DD-RSH-CAM gives substitutional Pb on the Mo site in 2H-MoS2 (P63/mmc, #194) a distance from the Pb atom to its nearest neighbour, S (charge 0) of 2.59 Å, a displacement of the Pb atom from the lattice site (charge 0) of 0.05 Å, a distance from the Pb atom to its nearest neighbour, S (charge -1) of 2.56 Å, a displacement of the Pb atom from the lattice site (charge -1) of 0.07 Å, a distance from the Pb atom to its nearest neighbour, S (charge -2) of 2.56 Å and a displacement of the Pb atom from the lattice site (charge -2) of 0.08 Å.